First-principles data

When an S atom (bonded to 2 H, and to 2 Co of the surface) of intact adsorbed H2S on bare (0001)-oriented cobalt surface (1.19 nm⁻² coverage) is calculated with r2SCAN ΔSCF on r2SCAN+rVV10 geometries (remark: not checked against measurements; at best metastable, as a reacted form is lower), the core-level S 2p3/2 binding-energy shift (relative to S bonded to 2 H in gaseous H2S, after adding the adsorbate-free surface's work function) is -1.17 eV, the initial-state part of the S 2p3/2 shift (relative to S bonded to 2 H in gaseous H2S, after adding the adsorbate-free surface's work function) is 2.74 eV and the final-state (screening) part of the S 2p3/2 shift (relative to S bonded to 2 H in gaseous H2S, after adding the adsorbate-free surface's work function) is -3.91 eV.